According to DFT-r2SCAN, tetragonal NiV7 [I4/mmm] has a K of 191 GPa.
According to DFT-r2SCAN, tetragonal HfMgO6W [P42nm] has a Bader volume averaged over Mg sites of 4.7 Å^3, a Bader volume averaged over Hf sites of 9.9 Å^3, a Bader volume averaged over W sites of 8.5 Å^3 and a Bader volume averaged over O sites of 13.4 Å^3.
According to DFT-r2SCAN, CaIr2GaAs [P4/nmm] has a volume of 17.8 Å^3/atom.
At the DFT-r2SCAN level, monoclinic Ir2OY6 [P21/c] shows an average Bader charge of Y of 1.34 e, an average Bader charge of Ir of -3.24 e and an average Bader charge of O of -1.55 e.
According to DFT-r2SCAN, cubic AgCu4Sr [F-43m] has an EFG tensor eigenvalue Vzz for Sr of 0.00 ×10²¹ V/m², an EFG tensor eigenvalue Vzz for Cu of -4.73 ×10²¹ V/m², an electric field gradient asymmetry η at the copper nucleus of 0.00, a Cu quadrupolar coupling constant CQ (absolute value) of 25.1 MHz, a highest ν_NQR(Cu) of 12.6 MHz and an EFG tensor eigenvalue Vzz for Ag of 0.00 ×10²¹ V/m².
According to r²SCAN+rVV10, monoclinic S6Ta2W [C2/m] has a G-modulus of 25.3 GPa, a Young's modulus E of 64.2 GPa, a Poisson's ratio σ of 0.27, a density of 6.98 g cm⁻³, a K of 38.4 GPa and an elastic anisotropy index Aᵁ of 6.4.
According to DFT-r2SCAN, tetragonal Nb2NiSn [P4/mmm] has an E_f of -0.15 eV/atom.
At the DFT-r2SCAN level, tetragonal GaNbO6Sr2 [I4/m] shows a Ga quadrupolar coupling constant CQ (absolute value) of 1.39 MHz, a highest ν_NQR(Ga) of 0.697 MHz, an EFG tensor eigenvalue Vzz for Nb of 0.43 ×10²¹ V/m², an electric field gradient asymmetry η at the niobium nucleus of 0.00, a Nb quadrupolar coupling constant CQ (absolute value) of 3.30 MHz and a highest ν_NQR(Nb) of 0.550 MHz.
According to DFT-r2SCAN, RhPt2Cu5 [I4/mmm] has a shortest Cu–Cu distance of 2.60 Å, a dNN(Pt–Cu) of 2.60 Å and a dNN(Rh–Cu) of 2.60 Å.
According to DFT-r2SCAN, tetragonal B2CNPd2Y2 [P4mm] has a free-carrier plasma energy without interband screening of 4.71 eV, a minimum principal-axis bare plasma energy ħω_p,min of 4.45 eV, a lowest plasmon excitation energy of 13.20 eV, a solar absorptance of an opaque sample of 54 %, a T_lum (film thickness 10 nm) of 43 % and a hyperbolic bandwidth of 0.00 eV.
At the DFT-r2SCAN level, SrPtRuO6 [P312] shows a Bader volume averaged over Sr sites of 17.7 Å^3, a Bader volume averaged over Pt sites of 12.3 Å^3, a Bader volume averaged over Ru sites of 9.8 Å^3 and a Bader volume averaged over O sites of 14.2 Å^3.
According to r²SCAN+U, monoclinic Cu5O18Te3Zn4 [C2/c] has an average Bader charge of Cu of 1.27 e, an average Bader charge of Zn of 1.38 e, an average Bader charge of Te of 3.41 e and an average Bader charge of O of -1.23 e.
At the r²SCAN+U level, monoclinic AgLa3Mn4O12 [P2] shows a volume of 11.5 Å^3/atom.
According to DFT-r2SCAN, tetragonal Cu3Ni4Si [I4/mmm] has a calculated E_gap of 0.00 eV.
According to DFT-r2SCAN, trigonal BaGa2Ge2 [P-3m1] has an absorption cross section per unit volume of a small sphere in water from 400 to 700 nm of 8.9 μm²/μm³ and an absorption cross section per unit volume of a small sphere in water from 700 to 1350 nm of 4.0 μm²/μm³.
At the DFT-r2SCAN level, RbMg4Tl5 [P4/mmm] shows an interband imaginary permittivity ε″ at 0.5 eV of 131, an interband imaginary permittivity ε″ at 0.75 eV of 75, an interband imaginary permittivity ε″ at 1 eV of 45, an interband imaginary permittivity ε″ at 1.25 eV of 28, an interband imaginary permittivity ε″ at 1.5 eV of 29 and an interband imaginary permittivity ε″ at 2 eV of 7.6.
According to DFT-r2SCAN, Sc2ZrRh [Imm2] has an E_f of -0.50 eV/atom.
According to r²SCAN with spin–orbit coupling, FePtAl [Cmcm] has a MCA constant of 3.25 MJ/m³, an E_MCA of 0.83 meV per magnetic atom, an anisotropy field of 10 T, a magnetic hardness parameter of 2.48, an upper bound on (BH)_max of 132 kJ/m³ and a μ₀M_spin of 0.81 T.
According to r²SCAN with spin–orbit coupling, trigonal AlH6KMg [P312] has a spin-orbit-induced spin splitting in the valence band of 3 meV and an energy separation of the spin-split conduction bands of 0.00 meV.
At the DFT-r2SCAN level, tetragonal PbPu2Ru [P4/mmm] shows an absorption cross section per unit volume of a small sphere in water from 400 to 700 nm of 12 μm²/μm³ and an absorption cross section per unit volume of a small sphere in water from 700 to 1350 nm of 4.1 μm²/μm³.
At the DFT-HSE06 level, InGeSbO6 [P42nm] shows a calculated E_gap of 2.64 eV.
According to DFT-r2SCAN, tetragonal AsCaZr [P4/nmm] has a dNN(Zr–As) of 2.92 Å and a dNN(Ca–As) of 3.06 Å.
At the r²SCAN+rVV10 level, orthorhombic Bi3La2Sn3 [Pmmm] shows a dNN(Sn–Bi) of 3.38 Å and a dNN(La–Sn) of 3.39 Å.
According to DFT-r2SCAN, hexagonal B2CaPt8Sr [P6/mmm] has an interband imaginary permittivity ε″ at 0.5 eV of 47, an interband imaginary permittivity ε″ at 0.75 eV of 39, an interband imaginary permittivity ε″ at 1 eV of 34, an interband imaginary permittivity ε″ at 1.25 eV of 37, an interband imaginary permittivity ε″ at 1.5 eV of 28 and an interband imaginary permittivity ε″ at 2 eV of 20.
According to DFT-HSE06, triclinic N2OZr2 [P1] has a calculated Eg^dir of 2.94 eV and a calculated band gap with SOC of 2.80 eV.
At the DFT-HSE06 level, monoclinic CrO5V2 [Cc] shows a calculated Eg^dir of 1.82 eV.
According to DFT-r2SCAN, rhombohedral AuO2Y [R-3m] has an E above hull of 60 meV atom⁻¹, a cohesive energy per atom of 5.75 eV/atom, a density of 8.00 g cm⁻³ and a formation energy per atom including spin-orbit coupling of -2.435 eV/atom.
According to r²SCAN+rVV10 shifted to the HSE06 gap, tetragonal CsNaO4Tc [I-4] has a calculated blueshift of the absorption onset from the bandgap of 0.01 eV, a lowest photon energy with direct absorption coefficient α_dir ≥ 10 μm⁻¹ of 5.33 eV, a direct contribution to the absorption coefficient at 589 nm of 3.9 per μm and an ideal solar cell efficiency for a 0.5 μm thick absorber with direct absorption only of 6.3 %.
At the DFT-r2SCAN level, hexagonal AgSnYb [P-6m2] shows a CIE 1976 lightness of 80, a redness (a*) of -4, a b* (CIELAB color) of 0.00 and a metric chroma C*ab of 4.
According to r²SCAN+rVV10, trigonal Br6HoInPb [P-31c] has a hole effective mass in the ab plane of 1.1 m₀ and a hole effective mass along [001] of 15 m₀.
According to DFT-HSE06, tetragonal FHPu [P4/nmm] has a calculated E_gap of 0.00 eV.
According to r²SCAN+rVV10, orthorhombic AlCa3Sb3 [Cmce] has an Al 3p PDOS per atom integrated over occupied states of 2.2, a Sb 5s PDOS per atom integrated over occupied states of 1.7, a barycentre of the filled part of the Sb 5s band referenced to the valence band edge Ev of -8.73 eV, a Sb 5p PDOS per atom integrated over occupied states of 4.5 and a barycentre of the filled part of the Sb 5p band referenced to the valence band edge Ev of -1.76 eV.